We ran r²SCAN on tetragonal Mn$_2$CoZnN (P4/mmm) and found that its shortest Co–N distance is 1.88 Å, its shortest Mn–N distance is 1.97 Å and its shortest Mn–Zn distance is 2.72 Å.
When monoclinic TlAuPaTe$_4$ (P2$_1$/m) is calculated with r2SCAN+rVV10, the ΔH$_f$ is -0.56 eV per atom.
We ran r2SCAN shifted to the HSE06 gap on BaSnO3 (R-3) and found that its direct optical absorption onset E$_{onset}$ at 1 μm⁻¹ is 4.91 eV, its calculated energy difference ΔE (absorption onset minus band gap) is 0.49 eV, its direct optical absorption onset E$_{onset}$ at 10 μm⁻¹ is 5.43 eV, its linear absorption coefficient (direct transitions, 589 nm) is 0.00 per μm and its ideal solar cell efficiency for a 0.5 μm thick absorber with direct absorption only is 0.0 %.
When RbBiMnCl6 (P-31c) is calculated with r2SCAN+U+rVV10 shifted to the HSE06 gap, the refractive index extrapolated to infinite wavelength is 1.80, the clamped-ion dielectric permittivity ε(∞) is 3.25, the optical constant n at 589 nm is 1.85, the long-wavelength birefringence is 0.043, the birefringence Δn at 589 nm is 0.050 and the Abbe no. is 25.